Computed values

Within DFT-r2SCAN, Zr_Si in Si (silicon) (net charge 0 e) (remark: such values missed their lab check; one k-point can split like atoms by about 0.3 eV; the frozen core may make Si's shifts 10 to 20% too large) is found to have an average change in silicon 2p binding energy from its perfect-crystal value for 3 atoms 2.5 Å from the defect center (initial-state approximation) of -0.59 eV, a Si 2p binding energy shift relative to defect-free bulk in the initial-state approximation (single atom 2.9 Å from the defect centre) of -0.29 eV, an average change in silicon 2p binding energy from its perfect-crystal value for 3 atoms 3.2 Å from the defect center (initial-state approximation) of 0.19 eV, an average change in silicon 2p binding energy from its perfect-crystal value for 3 atoms 3.7 Å from the defect center (initial-state approximation) of 0.20 eV and an average change in silicon 2p binding energy from its perfect-crystal value for 5 atoms 4.1 Å from the defect center (initial-state approximation) of -0.02 eV.